Compound  Space group  Case  Method  Remark  Result
Mo-site Cu at the commensurate tetragonal MoSi2(110)/TiN(111) heterointerface, N-terminated on the TiN side  -  1 solute per 0.71 nm², 4:9 surface unit cell match, twist angle 0.1°, TiN strain 0.9% and 0.6%  DFT (r2SCAN)  this method missed its lab check; an idealized interface, with no sites tried inside the TiN; the fracture surfaces are metastable  change in Griffith work of interfacial separation per solute atom (Rice-Wang, negative if embrittling), solute on the MoSi2 fracture surface -1.29 eV; solute effect on work of separation, ΔW_sep per unit area, solute on the MoSi2 cleavage surface -0.29 J/m²
CH3CHCH2N(CH3)CH3(ads) → CH3N(CH3)CH2CHCH2(ads) + H(ads) on Al/Cu-terminated θ-CuAl2(101)  -  -  RPBE//rev-vdW-DF2  -  barrier height from the adsorbed reactant to the transition state 1.43 eV
cubic Sc2O3  Ia-3  Ir on Sc's site, on the 8a site with 6 O neighbours at a mean 2.12 Å, with the pure elements as reservoirs  rev-vdW-DF2 with HSE06 band edges  not checked against measurements  defect formation energy at mid-gap 8.31 eV; most stable charge state with the Fermi level at midgap 0.00 e
SiC  F-43m  Al on Si's site at the Si core of the 90° Shockley partial, Burgers vector 1/6⟨112⟩, line along ⟨110⟩, glide plane (111), core structure: glide set, with the double-period reconstruction, one defect per 12.3 Å of line  DFT (r2SCAN)  this method missed its lab check in Si  segregation energy to the dislocation with EF at VBM + 0.52 eV, sign chosen so that positive means attraction 1.35 eV; segregation energy to the dislocation with EF at VBM + 1.72 eV, sign chosen so that positive means attraction 0.59 eV
monoclinic HfO2  P21/c  C on O's site next to La on Hf's site, charge -2, spin 1/2, on the O site with 4 Hf at a mean 2.20 Å, about C1 symmetry, nucleus: O with 3 Hf at 2.03 to 2.10 Å, 2.84 Å from the atom with the most spin  PBEsol on HSE06 geometries  -  isotropic ¹⁷O hyperfine constant A_iso -4.97 MHz; anisotropic part b of the ¹⁷O hyperfine interaction (A∥ = a_iso + 2b) -2.20 MHz; ¹⁷O quadrupole coupling constant -0.53 MHz; spin density integrated over the atom's Voronoi cell 0.016 electrons
wz-CdS (P6_3mc) with 1.39% I substitution on the S sublattice, 2.8×10²⁰ cm⁻³  -  neutral dopant repeated periodically, cell clamped at the dopant-free r2SCAN+rVV10 lattice, SO coupling ignored  LAK on r²SCAN geometries  not checked against measurements  rigid-band EF − E_CBM of the pure host at equal electron concentration 0.625 eV; Fermi-level density of states N(EF) for the same number of electrons in rigid host bands 8.5e+20 per eV per cm³
uncovered (0001) face of ruthenium  -  C atom (bonded to H, 2 C and Hf; C-C 1.43 to 1.46 Å, C-Hf 2.38 Å) of intact adsorbed Hf(MeCp)2Me(OMe), surface concentration Γ = 0.63 nm⁻²  r²SCAN+rVV10  partly dissociated, with a bond stretched by over 18%; at best metastable, as a reacted form is lower  bonded C–H distance 1.09 angstrom; vertical position with respect to the top non-H surface atom prior to adsorption 3.8 angstrom
gaseous BCl2(OSiMe3)  -  name: dichloro(trimethylsiloxy)borane  binary-encounter-Bethe (BEB) theory on G0W0 levels//ωB97X-D3(BJ)  not checked against measurements  E(σ_max) for electron-impact ionization 72 eV
V2N  P-31m  dissolved Ag, rich limits set by the pure elements or spontaneous vacancies, ignoring other compounds  PBEsol on r²SCAN geometries  not checked against measurements  equilibrium activation energy for diffusion by the interstitial mechanism, relative to its most stable site (V-rich limit) 4.20 eV; equilibrium activation energy for diffusion by the interstitial mechanism, relative to its most stable site (N-rich limit) 5.88 eV
cubic yttrium sesquioxide  Ia-3, cubic  complex of an Y vacancy and a N-for-O substitution, charge +1, C1 symmetry, atom: the defect's N, with 2 O and 2 Y as neighbours  DFT (r2SCAN)  the defect has a further local mode, which wasn't calculated  on-site IFC along the stiffest principal axis (rest of the lattice fixed) 35.7 eV/Å²; intermediate principal value of the onsite force-constant tensor Φii (all other atoms clamped) 23.2 eV/Å²; minimum principal value of the onsite force-constant tensor Φii (all other atoms clamped) 2.18 eV/Å²
GaAl3P4  P-43m  interstitial Ta, an ordered alloy  r²SCAN with HSE06 band edges  a lower state may be missing  zero-phonon line for electron capture in charge state +2 1.25 eV; relaxation energy E_rel (electron capture, initial charge +2) 0.16 eV; average phonon energy for electron capture in charge state +2 34 meV; Huang–Rhys factor (lower bound) for electron capture in the +2 charge state 4.8; configuration-coordinate crossing-point barrier for electron capture by the +2 charge state 1.80 eV; spectral width of the emission at room temperature (e⁻ capture, initial q = +2) 0.23 eV
clean Si(001)-(2×1) surface  -  band of the Si-O stretch of OH bonded to Si (mixed with the motion of the slab's own bonds; bend of OH bonded to Si; one mode per cell) at the reacting site after the step H2O(g) → OH* + H* (at the two atoms of one dimer (bare Si and bare Ge)), 2.4 nm² per periodic cell  rev-vdW-DF2  not checked against measurements; the product may have lower forms  surface-normal component of the infrared intensity per cell 4.5 km/mol